## monoclinic Bi₃SbV₄O₁₆ (#3)
HSE06 results
mean distance from Bi to its 8 nearest neighbours: 2.485 Å
mean distance from Sb to its 8 nearest neighbours: 2.494 Å